DFT results

hydroxylated monoclinic HfO2(-111), with 2.3 terminal OH and 2.3 bridging OH per nm², F atom (bonded to Ta; accepting an H bond from O; one of 3 alike) of intact adsorbed TaF5, coverage 0.76 per nm² by r2SCAN on r2SCAN+rVV10 geometries (remark: partly dissociated, with a bond stretched by over 18%; a bond of the surface opens) -> Bader charge of F (ground state) -0.67 e, Bader charge of F (with the core hole, counting its charge) 0.04 e, adsorbate's gain of Bader electrons with the core hole (which overstates the charge transfer) 0.24, range of the initial-state F 1s shifts over the like atoms (highest less lowest) 0.06 eV
Ta$_{4}$N$_{5}$ (tantalum nitride) [I4/m], fluorine interstitial (F$_{i}$), lowest-energy site, F coordinated by 6 N and 3 Ta by r2SCAN -> Bader charge of F -0.74 e, Bader volume of F 8.9 Å³
Ti$_{2}$AlN (titanium aluminum nitride) [P6$_{3}$/mmc], F at a vacancy trap on the N sublattice, F coordinated by 6 Ti by r2SCAN -> Bader charge of F -0.89 e, Bader volume of F 9.2 Å³
monoclinic ZrO$_{2}$, gallium-fluorine pair (Ga$_{Zr}$–F$_{i}$), charge 0, on the O site with 3 Zr at 2.05 to 2.16 Å, atom: F with 2 Zr at 2.15 to 2.19 Å, 7 O at 2.40 to 2.79 Å and 1 Ga at 2.52 Å, part of the defect by r2SCAN -> Bader charge of F (ground state) -0.80 e
hexagonal La2O3 [P-3m1], F on O's site next to Zr on La's site, charge +2, on the O site with 6 La at 2.73 Å, atom: F with 5 La at 2.65 to 2.89 Å, 6 O at 2.96 to 3.18 Å and 1 Zr at 3.19 Å, part of the defect by r2SCAN -> Bader charge of F (ground state) -0.86 e
cubic Y2O3 [Ia-3], F on O's site next to F on O's site, charge 0, atom: F with 4 Y at 2.28 to 2.56 Å, 1 F at 2.48 Å and 3 O at 2.77 to 2.88 Å, part of the defect by r2SCAN -> Bader charge of F (ground state) -0.85 e
bare InP(110), F atom (in F3S, which has no bond to the surface; bonded to S; F-S 1.58 Å; one of 2 alike) of reacted SF6 (split into F3S (with no bond to the surface), 2 × F (on In) and F (on P)), coverage 0.68 per nm² by r2SCAN on r2SCAN+rVV10 geometries (remark: other products may be lower) -> Bader charge of F (ground state) -0.66 e
(0001) surface of β-Si$_{3}$N$_{4}$ with OH and NH coverages of 6.0 and 6.0 nm⁻², F atom (bonded to W; one of 5 alike) of intact adsorbed WF6, surface coverage 0.67 nm⁻² by r2SCAN on r2SCAN+rVV10 geometries (remark: the surface is metastable, as it has a lower form; a bond of the surface opens) -> Bader charge of F (ground state) -0.62 e, range of the initial-state F 1s shifts over the like atoms (highest less lowest) 0.38 eV
OH/H-terminated Si(100)-(2×1) (one of each per dimer, all OH on the same side of the dimer row), F atom (in F2S, which has no bond to the surface; bonded to S; one of 2 alike) of reacted SF4 (split into F2S (with no bond to the surface) and 2 × F (on Si)), surface coverage 0.85 nm⁻² by r2SCAN on r2SCAN+rVV10 geometries (remark: the surface is metastable, as it has a lower form; other products may be lower; less sure, as electrons probably drifted into a level that the hole pulls down; a charge-transfer final state, so the main line may lie higher) -> Bader charge of F (with the core hole, counting its charge) 0.03 e, adsorbate's gain of Bader electrons with the core hole (which overstates the charge transfer) 0.46
monoclinic ZrO$_{2}$(010) sandwiched between TiN(001) electrodes with an excess of 5.5 O atoms/nm², added F atom (bonded to 1 Ti at 2.08 Å and 2 Zr at 2.14 to 2.64 Å; 2.0 Å into the monoclinic ZrO2(010) from the electrode's outer plane) at F on O's site (2.0 Å into the monoclinic ZrO2(010) from the electrode's outer plane) in a stack by r2SCAN (remark: one small model of the interface) -> Bader charge of F (ground state) -0.79 e, gain of electrons on the atom with a core hole (in the bands within about 1 eV of the Fermi level) 0.00
pristine TiN(100), F atom (bonded to Ti, and to Ti of the surface; one of 4 alike) of intact adsorbed TiF4, surface coverage 0.86 nm⁻² by r2SCAN on r2SCAN+rVV10 geometries -> Bader charge of F (ground state) -0.75 e, Bader charge of F (with the core hole, counting its charge) -0.03 e, adsorbate's gain of Bader electrons with the core hole (which overstates the charge transfer) 0.54
uncovered (111) face of palladium, F atom (in F5W; bonded to W; F-W 1.87 Å) of the adsorbed product of the step WF6 → WF5* + F*, surface coverage 0.95 nm⁻² by r2SCAN on r2SCAN+rVV10 geometries (remark: the product may have lower forms) -> Bader charge of F (ground state) -0.56 e